[AM05] Cd5HgS6 (Cm, monoclinic), biaxially strained by +1.5% in the (001) plane, cell otherwise fixed: computed E_gap = 0.86 eV
[PBE+D3(BJ)] ordered GaSe0.25S0.75 (P3m1, trigonal), biaxially strained by +1.5% in the (0001) plane, cell otherwise fixed: computed E_gap = 1.05 eV
[WC] MgCu4O5 (R-3m): computed E_gap = 0.00 eV
[B3LYP] BAlN2 (P3m1, trigonal): computed E_gap = 5.90 eV
[BLYP] TiS (P63mc, hexagonal): computed E_gap = 0.00 eV
[hybrid DFT (HSE06)] Ge5Si7 (P3m1, trigonal), [1-100] axis strained uniaxially by -2%: computed E_gap = 0.43 eV
[PBE+D3(BJ)] WMo2S6 (Cm), -0.75% uniaxial strain along [010]: computed E_gap = 0.82 eV
[PBEsol+U] Na2ReMoO6 (R-3, rhombohedral): computed E_gap = 0.00 eV
[DFT (PBE)] In5P3Bi2 (I-4m2, tetragonal): computed E_gap = 0.00 eV
[DFT (PBE)] luzonite-type Al0.25Ga0.75As: computed E_gap = 0.52 eV; vs measured: Al0.25Ga0.75As (alloy, F-43m): band gap 1.81 eV (film, 300 K, direct, reflectivity)
[GLLB-SC] ScIn2GaN4 (P3m1): computed E_gap = 1.69 eV
[r2SCAN+rVV10] ScGe2SbS5 (P3m1, trigonal): computed E_gap = 0.84 eV